DFT results

PBEsol run on ordered In0.4Ga0.6P0.6As0.4 (#160), biaxial ε_∥ = +1%, (11-20) plane (remark: without LO-TO splitting) finished: top optical phonon = 353 cm⁻¹
PBEsol run on ordered Y3Al0.5Ga0.5N (#225) finished: density of states within about 0.4 eV of the Fermi level = 0.374 states/eV per atom
optB86b-vdW run on L11 CuNi finished: volume = 11.0 Å³ per atom
PBEsol run on Al3PAs2 (Imm2) finished: longitudinal speed of sound in a polycrystal = 6.341 km/s, transverse speed of sound in a polycrystal = 3.553 km/s, elastic Debye temperature = 420.1 K